According to r2SCAN + T-matrix and Boltzmann transport, Fe at the Ga position in wurtzite gallium nitride (charge state +1, 4 unpaired electrons, free-carrier scattering neglected, defect concentration 1 × 10²⁰ cm⁻³, directionally averaged) (remark: this method missed its lab check on dopants that give free carriers; the defect's scattering is probably a little low; leaves out scattering by the defect's spin or reorientation; sensitive to a small gap between the defect's levels) has a lattice thermal conductivity at 300 K (with only the defect's force-constant change) of 136 W/(m K).